According to r2SCAN, Al3PtRu2 (space group Cmmm, #65) has a formation enthalpy of -0.95 eV atom⁻¹.
At the r2SCAN level, CoFe4 (space group R-3m, #166) shows a lightness (L*) of 79, a CIELAB a* of 1, a yellowness (b*) of 4 and a chroma in the CIE L*a*b* colour space of 4.
At the r2SCAN level, Li3MnN3Na (space group R-3, #148) shows a number of 3d electrons per manganese atom in filled states of 5.2, an occupied Mn 3d band center relative to the Fermi level of -4.28 eV, a number of 2p electrons per nitrogen atom in filled states of 4.4 and an occupied N 2p band center relative to the Fermi level of -3.55 eV.
According to r2SCAN+rVV10, BrI2SbYb3 (space group P4/mmm, #123) has an average volume per atom of 33.3 Å^3/atom.
At the r2SCAN level, AgAl7La2 (space group P-4m2, #115) shows a bulk elastic modulus of 76 GPa.
According to r2SCAN+U, Co2O24P6Ti3V (space group P1, #1) has a formation enthalpy of -2.60 eV atom⁻¹.
According to r2SCAN, Al4Ca2MgPd3 (space group P-4m2, #115) has a Bader volume averaged over Ca sites of 14.2 Å³, a Bader volume averaged over Mg sites of 7.0 Å³, a Bader volume averaged over Pd sites of 33.4 Å³ and a Bader volume averaged over Al sites of 15.2 Å³.
According to r2SCAN, hexagonal erbium trihydride has a C11 of 205 GPa, a C12 of 58.2 GPa, a C13 of 21.4 GPa, a C33 of 188 GPa, a C44 of 44.1 GPa and a C14 of -1.8 GPa.
According to r2SCAN, Mo5Sb4 (space group I4/m, #87) has a first-neighbor distance r(Mo–Sb) of 2.69 Å and a Mo–Mo nearest-neighbor distance of 2.85 Å.
At the r2SCAN level, Mg2O14Sb3Y3 (space group R-3m, #166) shows a mean Bader effective charge QB of Y of 2.29 e, a mean Bader effective charge QB of Mg of 1.77 e, a mean Bader effective charge QB of Sb of 3.10 e and a mean Bader effective charge QB of O of -1.41 e.
At the r2SCAN+U+rVV10 level, H2I4Mn (space group P-1, #2) shows an electron effective mass mn* (density of states) of 4.9 mₑ, an effective conduction band density of states (300 K) of 2.7e+20 cm⁻³, an energy offset of the next same-spin conduction band of 0.07 eV, an effective mass (holes) of 1.1 mₑ, a hole DOS mass mdh of 4.7 mₑ and a NV (300 K) of 2.6e+20 cm⁻³.
According to r2SCAN, Se4TiV2 (space group C2/m, #12) has a net magnetization of 0.00 μB/atom.
At the r2SCAN level, HfInPtRh (space group F-43m, #216) shows a real permittivity ε′ at 633 nm of 1.8 and an imaginary part of the dielectric function at 633 nm of 6.8.
According to r2SCAN+rVV10, Na3S3SeTa (space group R3m, #160) has a Ta quadrupolar coupling magnitude of 238 MHz, a position of the highest-frequency peak in the tantalum NQR spectrum of 51.1 MHz, an EFG tensor eigenvalue Vzz for Se of 0.48 ×10²¹ V/m², a quadrupole asymmetry parameter for selenium of 0.00, an EFG tensor eigenvalue Vzz for S of -0.66 ×10²¹ V/m² and a quadrupole asymmetry parameter for sulfur of 0.37.
According to r2SCAN+rVV10 shifted to the HSE06 gap, Cl6Cs2GdLi (space group Fm-3m, #225) has a threshold energy for direct absorption of 10 per micrometer of 7.34 eV, a direct-transition absorption coefficient α(589 nm) of 0.00 per μm and a photovoltaic efficiency limit of a 0.5 μm film from direct optical transitions of 0.0 %.
According to r2SCAN+rVV10, C10H11N3O2 (space group P-1) has a mean Bader effective charge QB of C of 0.13 e, a mean Bader effective charge QB of H of 0.10 e, a mean Bader effective charge QB of O of -0.54 e and a mean Bader effective charge QB of N of -0.46 e.
At the r2SCAN level, PdY2Zn7 (space group P-4m2, #115) shows an average volume per atom of 17.7 Å^3/atom.
At the r2SCAN+rVV10 level, C6H5AgN2S (space group P212121) shows a hole DOS mass mdh of 2.6 mₑ, a NV (300 K) of 1.1e+20 cm⁻³ and an energy separation between the two highest valence bands of 0.00 eV.
According to r2SCAN, RuCu2Zn5 (space group I4/mmm) has a Fermi-level DOS projected onto Ru 4d orbitals (per eV per Ru atom) of 0.99, a Fermi-level DOS projected onto Cu 3d orbitals (per eV per Cu atom) of 0.065 and a Fermi-level DOS projected onto Zn 3d orbitals (per eV per Zn atom) of 0.008.
According to r2SCAN, Rb2TcH9 (space group P-62m) has an electron eff. mass (ab plane) of 9.9 mₑ and a conduction-band effective mass along c of 1.4 mₑ.
At the r2SCAN level, CuFO2 (space group Pmn2_1, #31) shows a C44 of 67.3 GPa, a C55 of 31.9 GPa and a C66 of 10.7 GPa.
According to HSE06, AsLaSe3 (space group Pnma, #62) has a calculated band-gap energy of 0.72 eV.
According to HSE06, Cl4NbOTe4 (space group P-1, #2) has a calculated band-gap energy of 1.20 eV.
According to r2SCAN, HoTi2Ga4 (space group I4/mmm) has a mean Bader effective charge QB of Ho of 1.48 e, a mean Bader effective charge QB of Ti of 1.04 e and a mean Bader effective charge QB of Ga of -0.89 e.